First-principles data

Within r2SCAN, Ca₂PN₃ (Cmce) is found to have a crystallographic density D_x of 3.38 g/cm3, an energy relative to competing phases of -228 meV/atom and an atomization energy per atom of 4.98 eV per atom.
Within r2SCAN, Li2CoO2 (P-4m2) is found to have a crystallographic density D_x of 3.70 g/cm3, an energy relative to competing phases of 116 meV/atom and an atomization energy per atom of 4.32 eV per atom.
Within PBE, Gd3BO6 (Cmc21) is found to have a crystallographic density D_x of 7.39 g/cm3, an energy relative to competing phases of 78 meV/atom and an atomization energy per atom of 6.79 eV per atom.
ZrLaBO₅ (C2/c) was studied in PBE, where its crystallographic density D_x equals 5.34 g/cm3, its energy relative to competing phases equals 165 meV/atom and its atomization energy per atom equals 7.08 eV per atom.
Within r2SCAN+rVV10, Cs2LiIr(CN)6 (Fm-3m) is found to have a crystallographic density D_x of 3.43 g/cm3 and an atomization energy per atom of 5.69 eV per atom.
Cs2Fe2AuO3 (P63) was studied in r2SCAN, where its crystallographic density D_x equals 5.43 g/cm3 and its atomization energy per atom equals 4.08 eV per atom.
Experiment gives MnTa2O6 (tantalite, Pbcn) a density of 8.1 g/cm³. manganotapiolite (manganese(II) tantalate) was studied in r2SCAN+rVV10, where its crystallographic density D_x equals 8.12 g/cm3 and its atomization energy per atom equals 7.07 eV per atom.
Within r2SCAN+rVV10, Pd₂CsF₅ (Imma) is found to have a crystallographic density D_x of 5.49 g/cm3 and an atomization energy per atom of 3.66 eV per atom.
When Li3N (hexagonal, P6/mmm) is measured, the density is 1.27 g/cm³ (298 K). Within r2SCAN, β-Li3N (P63/mmc) is found to have a crystallographic density D_x of 1.72 g/cm3, an energy relative to competing phases of 8 meV/atom and an atomization energy per atom of 2.82 eV per atom.
CrMgN₂ (P6₃/mmc) was studied in r2SCAN, where its crystallographic density D_x equals 5.00 g/cm3, its energy relative to competing phases equals 34 meV/atom and its atomization energy per atom equals 4.51 eV per atom.
Within PBE, HoRhGa2 (Cmcm) is found to have a crystallographic density D_x of 9.26 g/cm3, an energy relative to competing phases of 2 meV/atom and a DOS(E_F) of 0.70 per eV per atom.
Within r2SCAN+U, MnTlKCl₆ (R3) is found to have a crystallographic density D_x of 3.38 g/cm3.
Within r2SCAN, NbNaB₂O₆ (C2/c) is found to have a crystallographic density D_x of 4.13 g/cm3, an energy relative to competing phases of 95 meV/atom and an atomization energy per atom of 6.27 eV per atom.
Within PBE, Ti4Ga (I4/m) is found to have a crystallographic density D_x of 5.21 g/cm3, an energy relative to competing phases of 37 meV/atom, an atomization energy per atom of 4.97 eV per atom and a DOS(E_F) of 1.49 per eV per atom.
SmIr (Pm-3m) was studied in PBE, where its crystallographic density D_x equals 13.24 g/cm3, its energy relative to competing phases equals 80 meV/atom and its DOS(E_F) equals 0.49 per eV per atom.
Within PBE, YPtSb (F-43m) is found to have a crystallographic density D_x of 9.29 g/cm3, an energy relative to competing phases of -162 meV/atom and an atomization energy per atom of 5.36 eV per atom.
Cu₂SmO₄ (C2/c) was studied in PBE, where its crystallographic density D_x equals 6.95 g/cm3, its energy relative to competing phases equals -54 meV/atom and its DOS(E_F) equals 0.11 per eV per atom.
Within r2SCAN+rVV10, KCuP (P63/mmc) is found to have a crystallographic density D_x of 3.33 g/cm3, an atomization energy per atom of 3.18 eV per atom and a DOS(E_F) of 0.65 per eV per atom.
Within r2SCAN+rVV10, LiCaAl(OH)6 (R3) is found to have a crystallographic density D_x of 2.46 g/cm3 and an atomization energy per atom of 4.48 eV per atom.
TlSe-type KInS2 (I4/mcm) was studied in r2SCAN, where its crystallographic density D_x equals 3.54 g/cm3, its energy relative to competing phases equals 25 meV/atom and its atomization energy per atom equals 3.43 eV per atom.
Within r2SCAN, bismuth oxyselenide (Bi₂O₂Se) (I4/mmm) is found to have a crystallographic density D_x of 9.42 g/cm3, an energy relative to competing phases of -49 meV/atom and an atomization energy per atom of 3.58 eV per atom.
IrLaPH (P4/nmm) was studied in r2SCAN, where its crystallographic density D_x equals 9.17 g/cm3, its atomization energy per atom equals 5.25 eV per atom and its DOS(E_F) equals 0.20 per eV per atom.
Mo₂CsBr₇ (Fmm2) was studied in rev-vdW-DF2, where its crystallographic density D_x equals 5.06 g/cm3.
V₂PdHgS₄ (C2/m) (no spin) was studied in r2SCAN, where its crystallographic density D_x equals 6.30 g/cm3, its atomization energy per atom equals 3.93 eV per atom and its DOS(E_F) equals 0.615 per eV per atom.
In experiments on O2N2H4S (Fdd2), the density is 1.807 g/cm³. sulfamide (O₂N₂H₄S) (Fdd2) was studied in PBE, where its crystallographic density D_x equals 1.64 g/cm3 and its atomization energy per atom equals 3.73 eV per atom.
BaSrCuO3 (Imm2) was studied in r2SCAN, where its crystallographic density D_x equals 5.89 g/cm3 and its energy relative to competing phases equals 27 meV/atom.
Within r2SCAN, Na2HgSe4 (I-42d) is found to have a crystallographic density D_x of 5.11 g/cm3 and an atomization energy per atom of 2.40 eV per atom.
AuCs₂SbBr₆ (Fm3̄m) was studied in r2SCAN+rVV10, where its crystallographic density D_x equals 5.15 g/cm3, its energy relative to competing phases equals 76 meV/atom and its atomization energy per atom equals 2.83 eV per atom.
InZn₄Pt₆Na (P4/mmm) was studied in r2SCAN, where its crystallographic density D_x equals 14.47 g/cm3, its energy relative to competing phases equals 31 meV/atom, its atomization energy per atom equals 4.19 eV per atom and its DOS(E_F) equals 0.21 per eV per atom.
Within r2SCAN+D3, AuHgSCl (P2₁/m) is found to have a crystallographic density D_x of 7.47 g/cm3 and an energy relative to competing phases of 35 meV/atom.
FeKI₄ (P4/nbm) was studied in r2SCAN+U, where its crystallographic density D_x equals 3.81 g/cm3 and its energy relative to competing phases equals 52 meV/atom.
Within r2SCAN+rVV10, Sn₂ThTe₄ (I4̄2d) is found to have a crystallographic density D_x of 7.28 g/cm3, an energy relative to competing phases of 75 meV/atom and an atomization energy per atom of 4.03 eV per atom.